Task: estimate the HSE06+D3 result for monoclinic Ag2Se3STa2O14 in No. 6.
Answer: mixing enthalpy with respect to Cmcm AgSe2TaO7 and Cmcm AgS2TaO7 1.085 meV per atom

Q: What does r2SCAN meta-GGA give for YLuCu4O8 in I-4?
A: The formation energy per atom is -1.93 eV per atom.

Q: What does r2SCAN meta-GGA give for a neutral La vacancy (next to 3 Pt) in La8IrPt5 in I-4 (28-atom cell)?
A: The DOS within ~0.4 eV of EF is 0.736 states/eV per atom.

Task: estimate the DFT-LDA result for an orthorhombic ScNiGe(010) slab in No. 62 (6.1 Å film).
Answer: DOS within ~0.2 eV of EF 0.671 states/eV per atom